RPBE on r²SCAN geometries predicts that dissolved Co in Ta2C in P-3m1 (rich limits set by the pure elements or spontaneous vacancies, ignoring other compounds) (remark: not checked against measurements) has an equilibrium interstitial diffusion activation energy Q in the Ta-rich limit, measured from its lowest-energy site of 3.78 eV and an equilibrium interstitial diffusion activation energy Q in the C-rich limit, measured from its lowest-energy site of 4.77 eV.
r2SCAN meta-GGA predicts that an O atom (bonded to 1 In, 1 Ga and 1 Zn; 2.43 Å from the defect) at interstitial H (charge -1; as H on metal; nearest metals Ga at 1.6 Å, Zn at 1.8 Å, Ga at 2.9 Å, In at 3.0 Å and Ga at 3.2 Å) in amorphous-phase InGaZnO4 (remark: not checked against measurements; a learned potential made the glass; usually not the lowest form at this charge; without the cell's charged background, about 0.2 eV higher per unit of positive charge; with the core hole its sign may differ) has an O 1s binding energy shift in the initial-state approximation, relative to the O mean in the pristine film of -0.42 eV and an O 1s binding energy shift in the initial-state approximation, relative to the same atom without the defect of -0.29 eV.